DFT results

LDA predicts that Ga_Ge in Cd2GeAs4 [Pnma, No. 62] (1 of 4 replaced) (remark: doubtful: it includes the strain energy of another functional's geometry) has a substitution energy of -0.13 eV.